Computed values

CoNiSi2(100) surface in P21, No. 4, 8.8 Å film
functional: r2SCAN meta-GGA
average DOS within approximately ±0.2 eV of the Fermi level: 0.528 states/eV per atom

ZrTe2 in P-3m1
functional: PBE+rVV10L
average DOS within approximately ±0.2 eV of the Fermi level: 0.339 states/eV per atom
Fermi-surface average of vF: 5.478 10⁵ m/s

TiCrN2(110) surface in P4/mmm, No. 123, 8.3 Å film
functional: DFT (PBE)
average DOS within approximately ±0.2 eV of the Fermi level: 0.299 states/eV per atom
spin polarisation near the Fermi level: 3.40 %
max. atomic spin moment ms: 2.880 μ_B

FeSb2, thin (010)-oriented layer, about 13 Å thick, with As for the outermost Sb
functional: WC
average DOS within approximately ±0.2 eV of the Fermi level: 0.651 states/eV per atom
spin polarisation near the Fermi level: -34.68 %
max. atomic spin moment ms: 1.412 μ_B

bct In(100) surface, 6.7 Å film
functional: WC
remark: doubtful
average DOS within approximately ±0.2 eV of the Fermi level: 0.504 states/eV per atom

HfTiSe4 in C2/m, No. 12
functional: PBE+D3(BJ)
average DOS within approximately ±0.2 eV of the Fermi level: 0.206 states/eV per atom

MoB4(110) surface in Immm, No. 71, 10.2 Å film
functional: PW91
average DOS within approximately ±0.2 eV of the Fermi level: 0.247 states/eV per atom

CoFe, thin (110)-oriented layer, about 8 Å thick, with Ti for the outermost Fe
functional: RPBE
remark: doubtful
average DOS within approximately ±0.2 eV of the Fermi level: 0.650 states/eV per atom
spin polarisation near the Fermi level: -15.93 %
max. atomic spin moment ms: 2.747 μ_B

MnPdTe2 in P-3m1
functional: DFT (PBEsol)
average DOS within approximately ±0.2 eV of the Fermi level: 0.529 states/eV per atom
spin polarisation near the Fermi level: 13.40 %
max. atomic spin moment ms: 3.494 μ_B

Zr2SiGe in P21/m, No. 11
functional: DFT (PBEsol)
average DOS within approximately ±0.2 eV of the Fermi level: 0.260 states/eV per atom

CuSn3O4 in I4mm
functional: DFT-LDA
average DOS within approximately ±0.2 eV of the Fermi level: 0.323 states/eV per atom
max. atomic spin moment ms: 0.000 μ_B

B2 WMo(110) surface, 4.4 Å film
functional: DFT-LDA
average DOS within approximately ±0.2 eV of the Fermi level: 1.007 states/eV per atom

ZnSnCTe in R3m
functional: DFT (PBEsol)
average DOS within approximately ±0.2 eV of the Fermi level: 0.123 states/eV per atom

C16 Zr2Ni(101) surface in I4/mcm, No. 140, 4.1 Å film
functional: r2SCAN meta-GGA
average DOS within approximately ±0.2 eV of the Fermi level: 1.114 states/eV per atom

NbO2 in C2/m, (100) surface, 6.2 Å film
functional: DFT (PBE)
average DOS within approximately ±0.2 eV of the Fermi level: 0.538 states/eV per atom

TiVO4 in Cmmm, (100) surface, 13.0 Å film
functional: DFT (PBE)
average DOS within approximately ±0.2 eV of the Fermi level: 0.273 states/eV per atom
spin polarisation near the Fermi level: 99.02 %
max. atomic spin moment ms: 0.717 μ_B

BaPb3 in R-3m, (0001) surface, 5.7 Å film
functional: DFT-LDA
average DOS within approximately ±0.2 eV of the Fermi level: 0.452 states/eV per atom

Mo3Ag2(100) surface in C2/m, No. 12, 13.6 Å film
functional: r2SCAN+SOC
average DOS within approximately ±0.2 eV of the Fermi level: 0.642 states/eV per atom

TiPdSi2 in P21/m, (010) surface, 7.0 Å film
functional: r2SCAN+rVV10
average DOS within approximately ±0.2 eV of the Fermi level: 0.563 states/eV per atom

RuIrGaAl(110) surface in P4mm, No. 99, 6.3 Å film
functional: DFT (PBE)
average DOS within approximately ±0.2 eV of the Fermi level: 0.897 states/eV per atom

Ni3Te2 in P21/m
functional: DFT-LDA
average DOS within approximately ±0.2 eV of the Fermi level: 0.895 states/eV per atom

FeMoSi2 in P21, (001) surface, 9.4 Å film
functional: DFT (PBEsol)
average DOS within approximately ±0.2 eV of the Fermi level: 0.932 states/eV per atom
spin polarisation near the Fermi level: -11.84 %
max. atomic spin moment ms: 1.380 μ_B

CoPt, thin (001)-oriented layer, about 9 Å thick ({10-10} on the underlying hexagonal axes), with Rh for the outermost Pt
functional: DFT (PBE)
average DOS within approximately ±0.2 eV of the Fermi level: 1.179 states/eV per atom
spin polarisation near the Fermi level: -48.45 %
max. atomic spin moment ms: 1.930 μ_B

TiGeSi(100) surface in Fdd2, No. 43, 6.1 Å film
functional: DFT-LDA
average DOS within approximately ±0.2 eV of the Fermi level: 0.771 states/eV per atom

C49-TiSi2(001) surface, 7.1 Å film
functional: DFT (PBE)
average DOS within approximately ±0.2 eV of the Fermi level: 0.455 states/eV per atom

HfWC, thin (11-20)-oriented layer, about 8 Å thick, with Zr for the outermost Hf
functional: DFT-LDA
average DOS within approximately ±0.2 eV of the Fermi level: 0.721 states/eV per atom

Ga2CO in P3m1, No. 156
functional: DFT (PBE)
average DOS within approximately ±0.2 eV of the Fermi level: 0.130 states/eV per atom
Voigt–Reuss–Hill shear modulus: 57.94 GPa
polycrystalline Young's modulus (Hill): 151.2 GPa
C11: 222.9 GPa
C12: 127.9 GPa
C13: 68.34 GPa

CoNiGeSi in Pmc21, No. 26
functional: DFT (PBEsol)
average DOS within approximately ±0.2 eV of the Fermi level: 0.353 states/eV per atom

CoCuAl in F-43m, No. 216
functional: optB86b-vdW
average DOS within approximately ±0.2 eV of the Fermi level: 0.831 states/eV per atom
Fermi-surface average of vF: 3.071 10⁵ m/s

CrMnTe2 in P-3m1, (10-10) surface, 7.1 Å film
functional: DFT (PBEsol)
average DOS within approximately ±0.2 eV of the Fermi level: 0.615 states/eV per atom
spin polarisation near the Fermi level: 3.35 %
max. atomic spin moment ms: 3.669 μ_B

Sn2SSe2Te in Pm, No. 6, nanosheet, 2 layers
functional: DFT (PBEsol)
average DOS within approximately ±0.2 eV of the Fermi level: 0.127 states/eV per atom

In3Sr in P63/mmc, (0001) surface, 10.0 Å film
functional: WC
remark: doubtful
average DOS within approximately ±0.2 eV of the Fermi level: 0.529 states/eV per atom